DFT results

rev-vdW-DF2 gives the band of the antisymmetric Ru-C stretch of C bonded to O and Ru (one mode per cell) at the reacting site after the step O-H* + RuCpEt(CO)2 → O-Ru(C5H5)(CO)2* + C2H6 on SiO₂(101) (α-cristobalite, 4.9 single silanols/nm²) (1.6 nm² supercell) (remark: such values missed their lab check in r2SCAN+rVV10; the product may have lower forms) a ν̃_harm of 492 cm^-1.